Simulation summary

Task: estimate the ωB97M-V/SMD//B3LYP-D4 result for the aqueous cleavage of the Ge-Sn bond of Ge(OH)3-SnH3 (a cluster model of GeSn) by HF2⁻ (3 further explicit waters, etchant at 1 mol/L, associative path) (remark: this method missed its lab check).
Answer: largest free energy barrier at 25 °C measured from the reactants or any preceding minimum 109.8 kJ mol⁻¹, log10 of the pseudo-first-order Eyring rate constant per bond in s⁻¹ at 25 °C and 1 mol/L etchant -6.4 and log10 of the bimolecular Eyring rate constant per bond (L mol⁻¹ s⁻¹, 25 °C, dilute limit) -6.4